{"compound": "monoclinic HfO2", "space_group": "P21/c", "system": "In on Hf's site next to interstitial Li, charge -1, spin 1/2, about C1 symmetry, nucleus: Hf with 7 O at 2.04 to 2.24 Å, 3.31 Å from the atom with the most spin", "method": "PBEsol on HSE06 geometries", "remark": "this charge is never the stable one", "N↑ − N↓ in the atom's Voronoi cell [electrons]": 0.041}